formula & case & method & remark & C 1s core ionization energy (relative to the vacuum level of the surface with no adsorbate, calibrated using one experimental peak) [eV] \\
\hline
amorphous SiO2 with 4.1 OH per nm² & C atom (in C5H9N2, which has no bond to the surface; bonded to 3 H and N; one of 2 alike) of reacted 1,3-dimethylimidazol-2-ylidene (turned into C5H9N2 (with H from the slab, with no bond to the surface)), coverage 0.69 per nm² & r2SCAN ΔSCF on r2SCAN+rVV10 geometries & its lab check passed, but had no case like this; one small patch, and a learned potential made the glass; the surface is metastable, as it has a lower form; other products may be lower & 292.22 \\